crystal, symmetry, functional, result
Zr2RhPt, "Amm2, no. 38", r2SCAN, reflectance at 450 nm 51 %; reflectance at 550 nm 53 %; reflectance at 633 nm 54 %; reflectance at 650 nm 54 %
Mg4IrPdIn2, "P-6m2, no. 187", r2SCAN, 5d-projected local density of states at the Fermi level per eV per iridium atom 0.57; 4d-projected local density of states at the Fermi level per eV per palladium atom 0.18; 5s-projected local density of states at the Fermi level per eV per indium atom 0.067; 5p-projected local density of states at the Fermi level per eV per indium atom 0.80
Pm6BiO12, "R-3, no. 148", r2SCAN, "total spin magnetization (SOC included, 4f moments excluded) 0.99 μB per formula unit"
CaB2C6, "Fmm2, no. 42", r2SCAN, incompressibility 139 GPa
NiPt6Ge, Fmmm, r2SCAN, absolute local spin moment on Ni including SOC 0.73 μ_B; absolute local spin moment on Pt including SOC 0.11 μ_B; total m_s (with SOC) 1.30 μB per formula unit
SrMg3Au, P21/m, r2SCAN, Au 5d electron count per atom (filled states) 9.8; band center ε_5d − E_F of occupied Au states -4.97 eV
Sc6MgAl, "P4/mmm, no. 123", r2SCAN, spectral width of the hyperbolic regime 0.00 eV; average interband ε₂ between 800 and 2500 nm 38
Ca3Pt2Ge4, "C2/m, no. 12", r2SCAN, "ε″ (interband, 0.5 eV) 29; ε″ (interband, 0.75 eV) 30; ε″ (interband, 1 eV) 28; ε″ (interband, 1.25 eV) 29; ε″ (interband, 1.5 eV) 23; ε″ (interband, 2 eV) 15"